First-principles data

Ga2RhMg3 (No. 71); r2SCAN+rVV10; calculated band gap Eg 0.00 eV
Mo2GaC (R3m); HSE06 (remark: without LO-TO splitting); ω_max(Γ) 673 cm-1
YLiS2 (No. 141); HSEsol+SOC; minimum optical phonon frequency ω_min at the Γ point (imaginary modes negative) 109.4 cm-1
indium vanadate-V, +3% (001) biaxial strain, out-of-plane dimension fixed; r²SCAN; calculated direct band gap 1.937 eV
ordered BaZr0.5Hf0.5O3 (No. 123); PBEsol; stiffness matrix element C33 338.3 GPa; stiffness matrix element C44 89.80 GPa; VRH Poisson's ratio 0.245; vL (polycrystal) 6.452 km/s; polycrystalline transverse sound velocity 3.748 km/s; θD^el 508.4 K
SnBa3S4 (No. 25), P = 6 GPa; r²SCAN; calculated band gap Eg 1.17 eV
PdPt5 (No. 10); HSE06; DOS near EF (about ±0.4 eV) 1.139 states/eV per atom
ordered MgS0.2Se0.2Te0.6 (No. 160), -0.8% uniaxial deformation along [0001]; PBEsol; minimum optical phonon frequency ω_min at the Γ point (imaginary modes negative) 25.61 cm-1; mean electronic dielectric constant ε∞ 5.280; mean long-wavelength refractive index 2.298; refractive index difference ne − no -0.009
CoRh3Fe2Ga2 (Fmmm); r2SCAN+rVV10; DOS near EF (about ±0.4 eV) 0.447 states/eV per atom; spin polarisation in the vicinity of the Fermi level -13.82 %; largest atomic spin magnetic moment 3.322 μB; E_mix (ref. Co2FeGa and Rh2FeGa, both P4/mmm) 15.67 meV/atom
In5Al2As4Bi3 (R3m), on the lattice of In5Al2As4Sb3; r²SCAN; average nearest-neighbor distance ⟨dNN⟩ 2.626 angstrom; average Bi-site bond length (4 nearest neighbors) 2.769 angstrom
Au3AgZn4 (R-3m); r²SCAN; cell volume per atom 15.6 A^3/atom
InBiF6 (No. 148); DD-r2SCANH+SOC; calculated direct band gap 8.172 eV
CsRb3O4 (C2); PBEsol; cell volume per atom 22.5 A^3/atom
Ti2Nb (No. 227); PBEsol; spin polarisation in the vicinity of the Fermi level 1.18 %; stiffness matrix element C11 122.4 GPa; stiffness matrix element C12 92.21 GPa; stiffness matrix element C44 -5.16 GPa; largest atomic spin magnetic moment 0.415 μB; direction-averaged ωp 3.639 eV
Ti4C2GeCd (No. 187); HSE06 (remark: doubtful: it includes the strain energy of another functional's geometry); formation energy -0.80 eV atom⁻¹
SrSiP2 (No. 122); PBEsol; B0 59 GPa